First-principles data

crystal  symmetry  method  result
KAgCd2Cl6  No. 15  r2SCAN+rVV10  potassium 3p occupation number per atom 6.0; centroid of the occupied K 3p PDOS (E_VBM = 0) -11.90 eV; silver 4d occupation number per atom 9.9; centroid of the occupied Ag 4d PDOS (E_VBM = 0) -1.63 eV; cadmium 4d occupation number per atom 10; centroid of the occupied Cd 4d PDOS (E_VBM = 0) -7.60 eV
In3Ga2  No. 127  r2SCAN  gallium 4p occupation number per atom 2.0; occupied Ga 4p band center relative to the Fermi level -3.70 eV
HfAu4  No. 62  r2SCAN  hafnium 5d occupation number per atom 3.2; occupied Hf 5d band center relative to the Fermi level -3.35 eV; gold 5d occupation number per atom 9.6; occupied Au 5d band center relative to the Fermi level -5.02 eV
K2AgS8O26  No. 2  r2SCAN  oxygen 2p occupation number per atom 4.7; centroid of the occupied O 2p PDOS (E_VBM = 0) -3.53 eV
C4H11N2O6P  No. 4  r2SCAN+rVV10  oxygen 2p occupation number per atom 4.8; centroid of the occupied O 2p PDOS (E_VBM = 0) -2.73 eV; nitrogen 2p occupation number per atom 3.8; centroid of the occupied N 2p PDOS (E_VBM = 0) -5.62 eV
C8H7CuF3N4O4S  No. 9  r2SCAN+rVV10  copper 3d occupation number per atom 9.2; centroid of the occupied Cu 3d PDOS (E_VBM = 0) -1.84 eV; carbon 2p occupation number per atom 2.5; centroid of the occupied C 2p PDOS (E_VBM = 0) -6.04 eV; oxygen 2p occupation number per atom 4.9; centroid of the occupied O 2p PDOS (E_VBM = 0) -3.68 eV
AgBiF4  No. 141  r2SCAN  fluorine 2p occupation number per atom 5.6; centroid of the occupied F 2p PDOS (E_VBM = 0) -4.05 eV
IrGaB  No. 63  r2SCAN  boron 2p occupation number per atom 2.4; occupied B 2p band center relative to the Fermi level -6.30 eV
Sr2Ga3Ge4  No. 64  r2SCAN  germanium 4p occupation number per atom 2.9; occupied Ge 4p band center relative to the Fermi level -2.62 eV
Rb3AcBi2O6  No. 164  r2SCAN  actinium 6d occupation number per atom 1.3; centroid of the occupied Ac 6d PDOS (E_VBM = 0) -1.88 eV; actinium 5f occupation number per atom 0.6; centroid of the occupied Ac 5f PDOS (E_VBM = 0) -1.29 eV; oxygen 2p occupation number per atom 5.0; centroid of the occupied O 2p PDOS (E_VBM = 0) -1.29 eV
BaY2TiN4  No. 63  r2SCAN  barium 5p occupation number per atom 5.9; centroid of the occupied Ba 5p PDOS (E_VBM = 0) -12.12 eV; yttrium 4d occupation number per atom 1.5; centroid of the occupied Y 4d PDOS (E_VBM = 0) -1.77 eV; titanium 3d occupation number per atom 2.4; centroid of the occupied Ti 3d PDOS (E_VBM = 0) -2.38 eV
Pd14PtCu  No. 38  r2SCAN  palladium 4d occupation number per atom 9.3; occupied Pd 4d band center relative to the Fermi level -2.61 eV; platinum 5d occupation number per atom 9.0; occupied Pt 5d band center relative to the Fermi level -3.03 eV; copper 3d occupation number per atom 9.8; occupied Cu 3d band center relative to the Fermi level -1.86 eV
Rb2K2HgSb2  No. 166  r2SCAN+rVV10  rubidium 4p occupation number per atom 6.0; centroid of the occupied Rb 4p PDOS (E_VBM = 0) -12.00 eV; potassium 3p occupation number per atom 6.0; centroid of the occupied K 3p PDOS (E_VBM = 0) -14.56 eV; mercury 5d occupation number per atom 9.9; centroid of the occupied Hg 5d PDOS (E_VBM = 0) -7.12 eV
KS2O3  Cc  r2SCAN  potassium 3p occupation number per atom 6.0; centroid of the occupied K 3p PDOS (E_VBM = 0) -11.60 eV; sulfur 3p occupation number per atom 2.7; centroid of the occupied S 3p PDOS (E_VBM = 0) -3.47 eV; oxygen 2p occupation number per atom 4.9; centroid of the occupied O 2p PDOS (E_VBM = 0) -3.27 eV
CrMnPd14  No. 123  r2SCAN  chromium 3d occupation number per atom 4.8; occupied Cr 3d band center relative to the Fermi level -1.98 eV; manganese 3d occupation number per atom 5.4; occupied Mn 3d band center relative to the Fermi level -2.89 eV; palladium 4d occupation number per atom 9.3; occupied Pd 4d band center relative to the Fermi level -2.62 eV
Mg2IrSi2  No. 12  r2SCAN  iridium 5d occupation number per atom 8.3; occupied Ir 5d band center relative to the Fermi level -3.61 eV; silicon 3p occupation number per atom 3.4; occupied Si 3p band center relative to the Fermi level -3.86 eV